{"formula": "CuGaSSe", "sg": "Cc", "case": "ε_biax = -0.75% in the (001) plane", "xc": "GGA-PBE", "lattice parameter a [Å]": 7.748, "b [Å]": 7.751, "lattice constant c [Å]": 6.717, "calculated density [g cm⁻³]": 4.901, "avg. NN distance r_NN [Å]": 2.338, "shortest bond length from S to its first coordination sphere [Å]": 2.287}